Computed values

Task: estimate the PBEsol result for tetragonal Al4Pd5Ta (P4/mmm).
Answer: lowest ω_opt(Γ) (< 0 if imaginary) 59.49 cm-1